{"compound": "CuAlTe2 (copper aluminum telluride)", "space_group": "No. 122", "system": "(1 1 0)-oriented surface", "method": "DD-RSH-CAM, with the vacuum from r2SCAN+rVV10", "depth of the valence band maximum below the vacuum level from DD-RSH-CAM [eV]": 5.68, "DD-RSH-CAM electron affinity [eV]": 3.09}